- strontium cadmium oxide Sr2CdO3 (Imm2, No. 44): DFT (r2SCAN) shear modulus (Hill average) 56.63 GPa, Young's modulus (Hill average) 142.9 GPa, Poisson's ratio (Hill average) 0.262, longitudinal speed of sound in a polycrystal 5.467 km/s, transverse speed of sound in a polycrystal 3.104 km/s
- V2Zn5Pt (C222): PET-OMat-S (machine-learned potential) shear modulus (Hill average) 42.97 GPa, Young's modulus (Hill average) 115.0 GPa, Poisson's ratio (Hill average) 0.338, longitudinal speed of sound in a polycrystal 4.437 km/s, transverse speed of sound in a polycrystal 2.194 km/s, elastic Debye temperature 300.6 K